Computed values

When VCoSi (space group F-43m) is calculated with DFT-PBE, the hole mass (harmonic mean over directions) is 0.697 m_e, the shear modulus (Hill average) is 106.0 GPa, the Young's modulus (Hill average) is 268.8 GPa, the elastic constant C11 is 321.5 GPa and the elastic constant C12 is 128.7 GPa.

When Sr2ScTaO6 (space group Amm2) is calculated with DFT-PBE, the hole mass (harmonic mean over directions) is 1.490 m_e.

When orthorhombic Li$_{3}$SbO$_{4}$ (space group Pmn2$_{1}$) is calculated with DFT (LDA), the hole mass (harmonic mean over directions) is 1.158 m_e.

We ran DFT-PBEsol on monoclinic Ge$_{3}$Si (space group C2/m) (remark: doubtful: the gap is so narrow that the bands may be inverted) and found that its hole mass (harmonic mean over directions) is 0.089 m_e.